Simulation summary

| Compound | Space group | System | Method | Remark | Result |
|---|---|---|---|---|---|
| Al₇BN₈ | Cm | Ge(Al) defect, at the 4b lattice site of an ordered alloy, with 4 nitrogen neighbours averaging 1.88 Å from the site, atoms exchanged with the pure elemental phases | HSE06 | a lower state may be missing; not checked against measurements | defect formation energy E^f for a mid-gap Fermi level 2.67 eV; q minimizing the formation energy E_f(q) at EF = Eg/2 above the VBM 1 e; E_form at the VBM (q = +1) 0.15 eV; E_form at the VBM (q = -1) 8.18 eV |
| hexagonal lanthanum(III) oxide | P-3m1 | F(O) defect, 1a site coordinated by 6 La and 6 O, average neighbour distance 2.94 Å, with elemental reservoirs | HSE06 | a lower state may be missing; not checked against measurements | defect formation energy E^f for a mid-gap Fermi level -1.65 eV; q minimizing the formation energy E_f(q) at EF = Eg/2 above the VBM 1 e; E_form at the VBM (q = +1) -4.29 eV |
| Ta3N5 | Cmcm | interstitial Cr, with the pure elements as reservoirs | HSE06 | a lower state may be missing; a hybrid suits this metal reservoir poorly; not checked against measurements | defect formation energy E^f for a mid-gap Fermi level -1.45 eV; q minimizing the formation energy E_f(q) at EF = Eg/2 above the VBM 2 e; E_form at the VBM (q = +3) -4.58 eV; E_form at the VBM (q = +2) -3.72 eV; E_form at the VBM (q = +1) -1.46 eV |
| cubic zinc(II) selenide | - | C(Zn) defect, each chemical potential set to the energy per atom of the pure element | HSE06 | not checked against measurements | defect formation energy E^f for a mid-gap Fermi level 6.78 eV; q minimizing the formation energy E_f(q) at EF = Eg/2 above the VBM 1 e; E_form at the VBM (q = +2) 4.75 eV; E_form at the VBM (q = +1) 5.57 eV; E_form at the VBM (q = 0) 7.05 eV; E_form at the VBM (q = -1) 8.96 eV |
| MgO | Fm-3m | K on Mg's site, with the pure elements as reservoirs | HSE06 | not checked against measurements | defect formation energy E^f for a mid-gap Fermi level 5.69 eV; q minimizing the formation energy E_f(q) at EF = Eg/2 above the VBM -1 e; E_form at the VBM (q = 0) 8.41 eV; E_form at the VBM (q = -1) 8.96 eV |
| cubic aluminum arsenide | - | Sn(As) defect, each chemical potential set to the energy per atom of the pure element | r2SCAN with HSE06 band edges | not checked against measurements | defect formation energy E^f for a mid-gap Fermi level 2.75 eV; q minimizing the formation energy E_f(q) at EF = Eg/2 above the VBM -1 e |
| ordered Hf₀.₅Zr₀.₅O₂ | P-1 | Ta(Zr) defect, ordered structure, atoms exchanged with the bulk elements | HSE06 | a hybrid suits this metal reservoir poorly; not checked against measurements | defect formation energy E^f for a mid-gap Fermi level 1.38 eV; q minimizing the formation energy E_f(q) at EF = Eg/2 above the VBM 1 e; E_form at the VBM (q = +1) -1.34 eV; E_form at the VBM (q = 0) 3.27 eV; E_form at the VBM (q = -1) 8.43 eV |
| zinc-blende AlP | F-43m | C on P's site, with the pure elements as reservoirs | rev-vdW-DF2 with HSE06 band edges | not checked against measurements | defect formation energy E^f for a mid-gap Fermi level 1.97 eV; q minimizing the formation energy E_f(q) at EF = Eg/2 above the VBM -1 e |